Calculated properties

| Compound | Theory | Remark | Atomic adsorption energy with respect to the isolated atom (negative means binding) [eV] |
|---|---|---|---|
| single adsorbed ruthenium atom on (110)-oriented copper strained 1.5% in biaxial tension | RPBE | the same calculation in r2SCAN+rVV10 missed its lab check on metal adatoms; the adatom is metastable, as it's lower once it enters or rearranges the surface | -3.688 |